DFT results

With r2SCAN+rVV10, we obtain for Y$_{6}$Te$_{5}$S in C2/m, no. 12 a wavelength (dip in reflectance) of 460 nm and a reflectance (dip in reflectance) of 17 %.

With DFT-r2SCAN, we obtain for ScZr in Pmmn a wavelength (dip in reflectance) of 740 nm and a reflectance (dip in reflectance) of 53 %.

With DFT-r2SCAN, we obtain for MgRh$_{6}$SiAs$_{3}$ in P$\bar{6}$m2, no. 187 a wavelength (dip in reflectance) of 520 nm and a reflectance (dip in reflectance) of 46 %.

With DFT-r2SCAN, we obtain for LaPdTl in P$\bar{6}$2m, no. 189 a wavelength (dip in reflectance) of 440 nm and a reflectance (dip in reflectance) of 42 %.

With DFT-r2SCAN, we obtain for Zn$_{5}$Ga$_{2}$Al$_{12}$ in Immm, no. 71 a wavelength (dip in reflectance) of 690 nm and a reflectance (dip in reflectance) of 75 %.

Calculations on quadruple perovskite PrMn$_{7}$O$_{12}$ in C2/m, no. 12 with r2SCAN+U yield a wavelength (dip in reflectance) of 610 nm and a reflectance (dip in reflectance) of 10 %.

Calculations on Ti2CoNi in P4/mmm with DFT-r2SCAN yield a wavelength (dip in reflectance) of 560 nm and a reflectance (dip in reflectance) of 41 %.

With DFT-r2SCAN, we obtain for ZrTiCu4 in P4/mmm a wavelength (dip in reflectance) of 400 nm and a reflectance (dip in reflectance) of 43 %.

With DFT-r2SCAN, we obtain for La2GaAl in P4/mmm a wavelength (dip in reflectance) of 600 nm and a reflectance (dip in reflectance) of 56 %.

Calculations on SrLa4Se5 in I4/mmm with r2SCAN+rVV10 yield a wavelength (dip in reflectance) of 420 nm and a reflectance (dip in reflectance) of 8 %.

Calculations on Sc$_{4}$TeSe$_{3}$ in Pmmm, no. 47 with DFT-r2SCAN yield a wavelength (dip in reflectance) of 480 nm and a reflectance (dip in reflectance) of 9 %.

Calculations on YRuIn$_{3}$ in Pm$\bar{3}$m, no. 221 with DFT-r2SCAN yield a wavelength (dip in reflectance) of 440 nm and a reflectance (dip in reflectance) of 43 %.

Calculations on Ca$_{6}$AuBi$_{5}$ in Cmmm, no. 65 with r2SCAN+rVV10 yield a wavelength (dip in reflectance) of 400 nm and a reflectance (dip in reflectance) of 30 %.

Calculations on Sr$_{4}$Pt$_{3}$Ga in Pmm2, no. 25 with DFT-r2SCAN yield a wavelength (dip in reflectance) of 410 nm and a reflectance (dip in reflectance) of 39 %.

With DFT-r2SCAN, we obtain for BaFeAl$_{3}$ in Pm$\bar{3}$m, no. 221 a wavelength (dip in reflectance) of 460 nm and a reflectance (dip in reflectance) of 45 %.

With DFT-r2SCAN, we obtain for ScHfSi$_{4}$ in Amm2, no. 38 a wavelength (dip in reflectance) of 410 nm and a reflectance (dip in reflectance) of 49 %.